| Crystal | Symmetry | Case | Theory | Remark | Result |
|---|---|---|---|---|---|
| *Mo(CH2CCH2) → *Mo + *CH2CCH2 on Mo(321) | - | - | r2SCAN+rVV10//rev-vdW-DF2 | this method puts whole depositions too far uphill | reaction energy (each species adsorbed separately) 0.01 eV |
| monoclinic YAl3N4 | #8 | Cr-on-Y substitution, chemically ordered alloy | r2SCAN with HSE06 band edges | less sure for a partly filled d or f shell; a charge may not be stable; an unsure finite-size correction; the carriers may be the host's own; the host's gap may be too narrow; this method missed its lab check | transition level above valence band (+3/+2) 0.20 eV; transition level below conduction band (+3/+2) 3.51 eV |
| 3C-carborundum | - | Mg-on-C substitution, relaxed off-site Mg, interstitial–vacancy-like configuration, defect charge +4 | HSE06 (partly with r2SCAN force constants) + T-matrix | not checked against measurements; the defect's scattering is probably a little low; a weak resonance can come from the cell's size; from a small supercell, whose images affect the defect strongly | resonant phonon-scattering frequency 4.2 THz |
| the third transition state in the aqueous cleavage of the Ge-Si bond of Ge(SiH3)(OH)2-SiH3 (a cluster model of SiGe) by F⁻ | - | 1 further explicit water, etchant at 1 mol/L, associative path; at this point: H transfer | B3LYP-D4/C-PCM | - | Ge-Si distance (bond to the leaving group) 4.070 Å; magnitude of the imaginary frequency 1139 cm-1 |
| monoclinic hafnium dioxide | #14 | N-on-O substitution, lowest-energy configuration for each charge state | DD-r2SCAN | the supercell may bias an open shell's anisotropy; not checked against measurements | slope of the formation energy with tensile biaxial strain in the (001) plane (charge +4, Fermi level at the valence band top) -22 meV/%; slope of the formation energy with tensile strain under uniaxial stress along [100] (charge +4, Fermi level at the valence band top) 17 meV/% |
| magnesium-doped tetragonal HfO2 (space group P42/nmc) with Mg on 3.12% of its cation sites and compensating vacancies on 1.56% of its O sites | - | +1% biaxial strain relative to the polar phase's (001) plane, lowest-energy orientation for this phase, one Hf31MgO63 SQS cell | r2SCAN+rVV10 | the tetragonal cell is distorted, and is tetragonal only on average | mean Bader charge of Mg 1.76 e; mean Bader charge of Hf 2.73 e; mean Bader charge of O -1.37 e |
| Si (elemental silicon) | - | Cu interstitial, most stable configuration on the diffusion path | r²SCAN | this method missed its lab check | isotropic principal value of the elastic dipole (positive if it expands the crystal) (charge +1, Fermi level at the valence band top) 3.3 eV |
| zinc blende boron monoarsenide | - | Cr-on-B substitution, defect conc. 1E20/cm3, q = +1, 2 unpaired e⁻, excl. free-carrier scattering | HSE06 (partly with r2SCAN force constants) + T-matrix and Boltzmann transport | the same calculation in r2SCAN missed its lab check on dopants that give free carriers; leaves out scattering by the defect's spin or reorientation; from a small supercell, whose images affect the defect strongly | reduction of the lattice thermal conductivity at 300 K 92 %; added thermal resistivity at 300 K 7.4 m K/kW |